DFT results

PbZrO3/LaScxLu1−xO3 (x = 0.25) heterojunction, coherently strained to (001)-oriented LaSc0.25Lu0.75O3
functional: a dielectric-dependent hybrid with spin–orbit coupling
VBM of PbZrO3 relative to LaSc0.25Lu0.75O3: 0.418 eV
calculated bandgap of PbZrO3: 3.372 eV
calculated bandgap of LaSc0.25Lu0.75O3: 6.296 eV

P-3m1 Ag2F(01-11) on I41/amd HfSiO4(100)
functional: r2SCAN+rVV10
remark: this method failed a lab check: work of separation
interfacial work of separation: 1.08 J m⁻²